Computed values

We ran r2SCAN on Ti2Mo (space group I4/mmm) and found that its density is 6.42 g cm⁻³, its cohesive energy per atom is 5.04 eV atom⁻¹ and its density of states at the Fermi level is 1.216 per eV per atom.